Computed values

crystal; space group; case; functional; remark; result
substitutional Mg on the Rh site 0.8 Å below the Si-terminated (011) surface of MnP-type RhSi; -; c > a > b cell setting, Mg does not stay on the site when relaxed; BEEF-vdW on rescaled rev-vdW-DF2 geometries; the same calculation in rev-vdW-DF2 missed its lab check on pure metals; "substitution energy (Mg taken from solid Mg, Rh returned to solid Rh) 1.34 eV; segregation energy (from the like site 3.3 Å deep, negative if this site is favored) -0.41 eV"
gas-phase dissociative ionization e⁻ + ZrCp2Cl2 → ZrCp2Cl⁺ + Cl + 2 e⁻; -; -; r²SCAN-D4//ωB97X-D3(BJ); not checked against measurements; thermochemical threshold energy at 0 K 10.52 eV
c-elemental silicon; -; point defect Ir_Si, lowest-energy structure taken separately for each charge; HSE06 hybrid DFT; it may have changed its form; transition level above the valence band top at +1% strain under uniaxial stress along [110] in the most favourable orientation (+1/0) 0.511 eV
O vacancy near the amorphous SiO2/amorphous InGaZnO4 interface (model 2); -; 1.3 Å into the amorphous InGaZnO4 from interface 2, total charge 0, reaction: the O vacancy + H2 → 2 H on its cations; RPBE + transition-state theory with a kT/h prefactor; "one path at one site in one model; an end point may not be fully relaxed; more than one step, with one saddle converged; not checked against measurements"; "log10 of the zero-point-corrected reverse rate per second (at 125 °C) -1.6; log10 of the zero-point-corrected reverse rate per second (at 400 °C) 4.5"
CoSi2; Fm-3m; Ag migration by the vacancy mechanism, on Si's site, paired with a vacancy of Si; r2SCAN meta-GGA; a structure wasn't relaxed in its final electronic state; "Bader charge of Ag (at the transition state) -0.15 e; magnetic moment of Ag (at the transition state) 0.0 μB; relaxation volume (at the transition state) -3.2 Å³; shortest Ag-Co distance (at the transition state) 2.52 Å; shortest Ag-Si distance (at the transition state) 2.55 Å"
β-ZrF4(-111) surface; -; reaction Zr* + 4 F* + 2 Si(CH3)3(OCH3)(g) → Zr vacancy + ZrF2(OCH3)2(g) + 2 SiF(CH3)3(g) at a top Zr atom (originally bonded to 6 F), cell area 1.80 nm²; rev-vdW-DF2//r²SCAN+rVV10; r2SCAN+rVV10 missed its lab check on which materials etch; overall reaction energy per atom removed 1.79 eV
SiO2 on the {0001} faces of 4H-SiC (structural model 4); -; "Si atom (bonded to 3 O at 1.61 to 1.67 Å and 1 C at 1.85 Å; 0.9 Å into the amorphous SiO2 from the interface at the C face (000-1) of 4H-SiC) in a stack"; PBEsol ΔSCF on HSE06 geometries; "atoms' shifts narrowly missed their lab check; one small model of the interface; the frozen core made Si's shifts 12% too large in test molecules; includes this model's interface dipole"; "core-level Si 2p binding-energy shift (relative to the mean line inside the 4H-SiC) 1.71 eV; initial-state part of the Si 2p shift (relative to the mean line inside the 4H-SiC) 0.91 eV; final-state (screening) part of the Si 2p shift (relative to the mean line inside the 4H-SiC) 0.80 eV"
Ge-doped monoclinic ZrO2 (P21/c) with 6.25% of cation sites substituted; -; zero external stress, random alloy modelled by one Zr30Ge2O64 SQS; DFT-LDA; not checked against measurements; energy relative to the polar Pca21 phase -34.7 meV per formula unit
RuAl(110) (clean surface); -; "Al atom (in C4H10AlO; bonded to O and C, and to 2 Ru of the surface) of reacted AlMe2(OiPr) (split into C4H10AlO (on Al and Ru) and CH3 (on Ru)), at a coverage of 1.00/nm²"; r²SCAN on r²SCAN+rVV10 geometries; other products may be lower; "Bader charge of Al (ground state) 2.08 e; Bader charge of Al (with the core hole, counting its charge) 1.37 e; adsorbate's gain of Bader electrons with the core hole (which overstates the charge transfer) 1.51"
amorphous indium-gallium oxide (1:1 In:Ga); -; "O atom (bonded to 3 In and 1 Ga; 2.92 Å from the defect) at an O vacancy holding two H (charge 0; as two H on metals; the missing O was bonded to 1 In and 2 Ga; nearest metals Ga at 1.9 Å, Ga at 2.0 Å, In at 2.2 Å, In at 3.2 Å and Ga at 3.2 Å)"; LAK on r²SCAN geometries; "such values missed their lab check; a learned potential made the glass"; quadrupole coupling C_Q of ¹⁷O 2.63 MHz
fivefold site of ScF3(100); -; reaction ScCl2* + F* + SiCl4(g) → ScCl3* + SiFCl3(g) at a top Sc atom (originally bonded to 5 F), cell area 1.62 nm²; r²SCAN+rVV10; "not checked against measurements; a state may be metastable"; reaction energy of the ligand's uptake -0.24 eV
Langmuir-Hinshelwood step O* + C5H5* → OH* + cyclo[CCHCHCHCH]* on the (0001) facet of Ru; -; -; harmonic transition-state theory on RPBE//rev-vdW-DF2; -; "log10 of the forward rate constant in s⁻¹ (200 °C, per site at unit coverages) -5.1; log10 of the forward rate constant in s⁻¹ (300 °C, per site at unit coverages) -1.9; log10 of the forward rate constant in s⁻¹ (400 °C, per site at unit coverages) 0.3; log10 of the backward rate constant in s⁻¹ (300 °C, per site at unit coverages) 7.0"
ferroelectric orthorhombic hafnium dioxide; -; point defect B_O, at the 4a Wyckoff position with 3 Hf + 1 O neighbours, average distance 2.21 Å; r2SCAN meta-GGA; -; "distance from the B atom to its nearest neighbour, O (charge +5) 1.45 Å; displacement of the B atom from the lattice site (charge +5) 1.66 Å; distance from the B atom to its nearest neighbour, O (charge +1) 1.52 Å; displacement of the B atom from the lattice site (charge +1) 1.20 Å; distance from the B atom to its nearest neighbour, O (charge 0) 1.53 Å; displacement of the B atom from the lattice site (charge 0) 0.93 Å"
perovskite SrHfO3 with 4 Sr replaced by Ba in a supercell of 8 formula units; -; one SQS supercell at zero stress, Pmm2 symmetry, a_pc ≤ b_pc ≤ c_pc; DFT-LDA; "not checked against measurements; includes local shifts around the defects"; "mean polar displacement of Hf along a 0.000 Å; mean polar displacement of Hf along b 0.000 Å; mean polar displacement of Hf along c 0.001 Å; ionic polarization from formal charges 0.3 μC/cm²"
O at the Σ7 [-111] symmetric tilt boundary with a (321) boundary plane in bcc Mo; -; interstitial site of lowest energy, 1 impurity atom per 0.93 nm²; r2SCAN meta-GGA; this method missed its lab check; segregation energy from an interstitial site in bulk Mo (negative if bound) -2.42 eV
wet-etch step in which aqueous OH⁻ breaks the Si-H bond of SiGe (modeled as the cluster SiH(GeH3)2-H); -; with 3 extra explicit water molecules and 1 M etchant, via an associative route; ωB97M-V/C-PCM//B3LYP-D4; "this method missed its lab check; in ωB97M-V/SMD it lies below a neighboring minimum, so is no barrier from that side"; Gibbs energy of the third transition state relative to the separated reactants (H transfer, 25 °C) 57.3 kJ/mol
the gas-phase reaction SiCl3CH2CHCH2 → CH2CHCH2Cl + SiCl2; -; -; rev-vdW-DF2//PBE0-D3(BJ); not checked against measurements; reaction enthalpy at 298 K 277.5 kJ/mol
HF on the bare InP(110) surface; -; associative (non-dissociative) adsorption at 0.68 nm⁻²; r²SCAN+rVV10; -; "net Bader charge on the adsorbate -0.10 e; vacuum level shift on adsorption 0.05 eV"
otherwise H-covered 4H-SiC(000-1) with bilayer steps; -; "reaction CH3Cl(g) → CH3* + Cl* (dissociative adsorption; CH3 goes to the Si atom and Cl to the C atom) at an atom of a step's edge and the lower terrace's nearest (bare Si and bare C), 2.62 nm² cell"; RPBE//r²SCAN+rVV10; "r2SCAN+rVV10 missed its lab check on barriers; a lower path may exist"; "activation barrier (from the adsorbed state) 0.61 eV; transition-state energy (relative to the separated reactants) 0.56 eV; reverse barrier 2.11 eV"
HF on β-Si3N4(10-10) with surface coverages of 4.5 NH2/nm² and 4.5 NH/nm²; -; associative (non-dissociative) adsorption at 0.76 nm⁻²; CCSD(T)-corrected RPA+rSE//r²SCAN+rVV10; not checked against measurements; adsorption energy (negative if bound) -0.69 eV
ligand redistribution Ti(CH3)Cl3(g) + Si2H6(g) → TiHCl3(g) + CH3SiH2SiH3(g); -; -; PW6B95-D3(BJ)//ωB97X-D3(BJ); not checked against measurements; activation enthalpy at 298 K (from separated reactants, singlet path) 99.4 kJ/mol
amorphous indium-zinc oxide (1:2 In:Zn); -; "O atom (bonded to 3 In and 1 Zn; to 2 In and 2 Zn without the defect; 2.35 Å from the defect) at an O vacancy (charge +2; the missing O was bonded to 4 In; nearest metals In at 2.4 Å, In at 2.4 Å, In at 2.5 Å, In at 2.7 Å and Zn at 3.0 Å)"; r2SCAN meta-GGA; "not checked against measurements; a learned potential made the glass; the structure isn't a minimum in HSE06; without the cell's charged background, about 0.2 eV higher per unit of positive charge; with the core hole its sign may differ"; "initial-state O 1s binding-energy shift (relative to its element's mean in the defect-free film) 0.36 eV; initial-state O 1s binding-energy shift (relative to the same atom without the defect) 0.03 eV"
interstitial H near the pseudomorphic Al0.25Ga0.75N/GaN(0001) interface; -; within GaN at 2.7 Å from interface 1, formed by its Ga face (0001) and Al0.25Ga0.75N, bonding changes from 1 N at charge +1 to 3 Ga at charge -1; r2SCAN meta-GGA; "one site in one model; a metastable level in HSE06; the same calculation in HSE06 missed its lab check"; transition level above valence band of GaN (0/-1) 1.49 eV
zirconium trialuminide (Al3Zr); I4/mmm; antisite disorder, D0₂₃-type, degree of long-range order 0.49 on a scale from 0 (random) to 1 (ordered); r²SCAN on PBEsol geometries; a cell changed shape, which a film might not allow; "density of states at the Fermi level 0.46 states/(eV atom); energy above the perfect crystal 0.262 eV/atom"
amorphous indium gallium zinc oxide with an atomic ratio of In:Ga:Zn = 1:3:2; -; in the absence of defects; r²SCAN ΔSCF; "such values missed their lab check; a learned potential made the glass"; "change in the mean binding-energy difference O 1s less In 3d (relative to crystalline In2O3, highest of 6 quenched samples) 0.42 eV; scatter (1σ) of the change in the mean binding-energy difference O 1s less In 3d (over 6 quenched samples) 0.12 eV; change in the mean binding-energy difference O 1s less Zn 2p (relative to crystalline ZnO, mean over 6 quenched samples) -0.24 eV; change in the mean binding-energy difference O 1s less Zn 2p (relative to crystalline ZnO, lowest of 6 quenched samples) -0.33 eV; change in the mean binding-energy difference O 1s less Zn 2p (relative to crystalline ZnO, highest of 6 quenched samples) -0.14 eV; scatter (1σ) of the change in the mean binding-energy difference O 1s less Zn 2p (over 6 quenched samples) 0.08 eV"
indium gallium zinc oxide (InGaZnO4); P2/m; point defect F_i, ordered cation arrangement, net magnetization 2 μB (q = +1), 1 μB (q = 0), local-minimum rather than ground-state structure for q = 0; HSE06 hybrid DFT; "the same atoms are lower as another defect; the carrier changes its orbital on the way; from an extrapolated curve; such barriers missed their lab check, and real ones can be far lower"; "classical capture barrier from the configuration-coordinate curves (electron capture at charge +1) 0.17 eV; Marcus capture barrier (electron capture at charge +1) 0.28 eV; classical capture barrier from the configuration-coordinate curves (hole capture at charge 0) 0.13 eV; Marcus capture barrier (hole capture at charge 0) 0.14 eV"
H-transfer step from adsorbed CH3C(O)O to the Rh(111) surface, CH3C(O)O* → CH2C(O)O* + H*; -; -; harmonic transition-state theory on rev-vdW-DF2; this method missed its lab check on barriers; "log10 of the forward rate constant in s⁻¹ (200 °C) 3.1; log10 of the forward rate constant in s⁻¹ (300 °C) 4.8; log10 of the forward rate constant in s⁻¹ (400 °C) 5.9; log10 of the backward rate constant in s⁻¹ (300 °C, per site at unit coverages) 8.0"
ligand redistribution RhCl(CO)2(g) + SiH(CH3)3(g) → RhH(CO)2(g) + SiCl(CH3)3(g); -; -; ωB97M-V//ωB97X-D3(BJ); not checked against measurements; transition-state enthalpy at 298 K (relative to the separated reactants, singlet path, step 2 of 2) -57.7 kJ/mol
gas-phase DEA reaction GeHCl2 + e⁻ → GeCl2⁻ + H; -; -; r²SCAN-D4//ωB97X-D3(BJ); not checked against measurements; thermochemical threshold energy at 0 K -0.12 eV
gas-phase reaction CH3NHCH2CH2N(CH3)CH3 → CH3NHCH2CH2NCH3 + CH3; -; -; ωB97M(2)//PBE0-D3(BJ); not checked against measurements; reaction enthalpy at 298 K 321.4 kJ/mol
quartz (silicon dioxide); P3_221; nearest-neighbor As_Si–V_O pair, q = -1; r2SCAN meta-GGA; such values missed their lab check; "initial-state O 1s binding-energy shift from the perfect crystal (one atom 3.4 Å from the defect's centre, the lower in value of 2 sorts there) -0.67 eV; initial-state O 1s binding-energy shift from the perfect crystal (one atom 3.4 Å from the defect's centre, the higher in value of 2 sorts there) -0.57 eV; initial-state O 1s binding-energy shift from the perfect crystal (one atom 3.5 Å from the defect's centre) -0.76 eV; initial-state O 1s binding-energy shift from the perfect crystal (one atom 3.7 Å from the defect's centre) -0.62 eV; initial-state O 1s binding-energy shift from the perfect crystal (one atom 4.9 Å from the defect's centre) -1.09 eV"
HfO2, tetragonal, S.G. P42/nmc, 25% of cation sites occupied by Sn; -; zero external stress, random alloy modelled by one Hf24Sn8O64 SQS; DFT-LDA; not checked against measurements; mean optical permittivity 5.09